Computed values

According to r²SCAN, HgCrO₄ [Pmn2₁] has a calculated energy gap of 2.41 eV.
According to HSE, CaFe4(AsO4)2(SO4)4 [P1] has a calculated energy gap of 3.51 eV.
According to r²SCAN, Sc3ReC4 [Immm] has a calculated energy gap of 0.00 eV.
At the evGW0 level, Sr3B2N4 [Fd-3m] shows a calculated energy gap of 3.96 eV.
According to r²SCAN, Mn4TiN5 [I4/m] has a calculated energy gap of 0.00 eV.
According to r²SCAN, Sc₈Ti₇N₁₄ [R-3m] has a calculated energy gap of 0.00 eV.
At the r²SCAN level, LaPtHg₆ [Cmmm] shows a calculated energy gap of 0.00 eV.
According to HSE, Si₄O₇Te [Cmc2₁] has a calculated energy gap of 4.55 eV.